formula & system & functional & remark & result \\
\hline
loss of one H atom from adsorbed CCH$_2$CHCC to the Ir(100) surface, leaving CCHCHCC* and H* & - & rev-vdW-DF2 & this method missed its lab check & activation energy from the adsorbed reactant 0.83 eV \\
the reaction CCHC* → CHC* + C* on Rh(111) precovered with 4.0 C per nm² & 1.01 nm² cell & RPBE//rev-vdW-DF2 & the layer rearranges into a higher form than its reference, and a lower one may exist & activation energy from the adsorbed reactant 1.49 eV; reverse barrier referenced to the products adsorbed separately 0.84 eV; E$_{TS}$(covered) − E$_{TS}$(clean), both relative to the gas phase 0.83 eV \\
the reaction Ru(EtCp)(dmpd)* → Ru(CH3C(CH2)CHC(CH2)CH2)(EtCp)* + H* on Ru(10-15) precovered with 5.9 O per nm² & 1.69 nm² cell, dmpd: 2,4-dimethylpentadienyl & r2SCAN+rVV10//rev-vdW-DF2 & the same calculation in rev-vdW-DF2 missed its lab check on clean surfaces' barriers; the layer rearranges into a higher form than its reference, and a lower one may exist; the search may have missed a lower arrangement of the layer & activation energy from the adsorbed reactant 1.05 eV; transition-state level on the energy profile, with the gas-phase reactant as zero -2.42 eV \\
surface reaction CH$_3$OH* → CH$_3$* + OH* on Mo(110) precovered with 2.3 (EtCp)/nm² & periodic surface cell of 1.75 square nanometres & optB88-vdW//rev-vdW-DF2 & the same calculation in rev-vdW-DF2 missed its lab check on clean surfaces' barriers & activation energy from the adsorbed reactant 1.03 eV; reverse barrier referenced to the products adsorbed separately 2.85 eV; transition-state level on the energy profile, with the gas-phase reactant as zero 0.47 eV \\